DFT results

CaCd3O2S2 in No. 25 was studied in r2SCAN+D4 (remark: doubtful: it includes the strain energy of another functional's geometry), where its excess enthalpy over a mechanical mixture of Pmmn Ca2OS and Pmmn Cd2OS equals -34.59 meV atom⁻¹.